compound	method	remark	ΔE of reaction with adsorbates at infinite separation [eV]
cyclo[C(O)CH$_{2}$CH$_{2}$CHCHCH$_{2}$CH$_{2}$CH](ads) + O(ads) → cyclo[C(O)CH$_{2}$CH$_{2}$CCHCH$_{2}$CH$_{2}$CH](ads) + OH(ads) on Pt(111)	r²SCAN+rVV10//rev-vdW-DF2	not checked against measurements	0.01